{"compound": "1T-NiTe₂", "space_group": "P-3m1, trigonal", "method": "r2SCAN", "longitudinal speed of sound [km/s]": 3.08, "transverse speed of sound [km/s]": 1.64, "Debye temperature [K]": 169}
{"compound": "hcp Y", "space_group": "P63/mmc", "method": "revTPSS", "longitudinal speed of sound [km/s]": 4.17, "transverse speed of sound [km/s]": 2.47, "Debye temperature [K]": 256, "lab value": "longitudinal speed of sound 4280 m/s (α), transverse speed of sound 2420 m/s, or 2.42 km/s (α), Debye temperature 256 K (hexagonal, low-temperature value)"}
{"compound": "hexagonal WC", "space_group": "P-6m2", "method": "AM05", "longitudinal speed of sound [km/s]": 7.16, "transverse speed of sound [km/s]": 4.34, "Debye temperature [K]": 655, "lab value": "longitudinal speed of sound 7.04 km/s (ceramic, hot-pressed, 2.8 wt% W2C, about 1% porosity), transverse speed of sound 4.3 km/s (ceramic, hot-pressed, 2.8 wt% W2C, about 1% porosity), Debye temperature 617 K (from elastic constants, per gram-atom basis, average or preferred value)"}
{"compound": "hcp Dy", "space_group": "P6₃/mmc, hexagonal", "method": "BLYP", "longitudinal speed of sound [km/s]": 2.89, "transverse speed of sound [km/s]": 1.66, "Debye temperature [K]": 171, "lab value": "longitudinal speed of sound 3000 m/s, or 3 km/s (hcp), transverse speed of sound 1720 m/s, Debye temperature 158 K (hcp, calorimetric)"}